DFT results

formula	symmetry	theory	largest normal-mode wavenumber at the simulation cell's Brillouin-zone center [1/cm]
LiTiIrSi	F4̄3m, no. 216	r²SCAN	485.3